Simulation summary

formula & space group & case & functional & remark & result \\
\hline
NO2ScSi & Imma & - & PBEsol & - & calculated bandgap energy 1.5 eV \\
Be4MgSSe4 & R3m & (10-10)-plane biaxial strain: +3% & PBEsol & - & calculated Eg (direct) 2.143 eV \\
F4Nb3O8V & Pmm2 & lattice parameters set to TaNb3O8F4 values & PBEsol & doubtful & electron band mass 1.37 m_e \\
ordered La2Zn0.5Cd0.5As4 & I-42m & - & PBEsol & - & density of electronic states g(E) within roughly 0.4 eV on either side of the Fermi level 0.262 states/eV per atom \\
Ag3AuCd2Ge2S4Se4 & C2 & - & PET-MAD-S 1.6 (machine-learned potential) & - & lowest optical-branch frequency at the BZ center (negative for an imaginary mode) 19.00 cm^-1 \\
BaAl2Mn2O8 & P-3 & - & PBEsol+U & - & max. atomic spin moment ms 2.968 Bohr magnetons \\
Ge6Pt7Zr4 & Im-3m & 2.5 GPa & r²SCAN & - & density of electronic states g(E) within roughly 0.4 eV on either side of the Fermi level 0.696 states/eV per atom \\
TlAsP2Se6 & P21 & on the lattice of TlAsP2S6 & HSE06 & - & calculated Eg (direct) 1.441 eV \\
C14H16Cl2N2O6 & P-1 & (100)-plane biaxial strain: +1.2% & r2SCAN+D3(BJ) & - & calculated bandgap energy 1.6 eV \\
ordered Mg0.5Hg0.5SiAs2 & Aem2 & - & LDA & doubtful: it includes the strain energy of another functional's geometry & ΔHf -0.1 eV per atom \\
ordered Ba0.5Sr0.5MgSi & P4mm & under uniaxial strain of -3.6% in the [100] direction & HSE06 & - & density of electronic states g(E) within roughly 0.2 eV on either side of the Fermi level 0.040 states/eV per atom \\
Ir2MnTa & P4/mmm & ↑↑↓ spin order & LDA & - & net magnetization 0.1 μB/atom \\